## TaNbRu₃ (space group No. 63)
vdW-DF-cx results
remark: doubtful: it includes the strain energy of another functional's geometry
energy of mixing from Ta2Ru3 and Nb2Ru3 in the I4/mmm structure: 0.948 meV/atom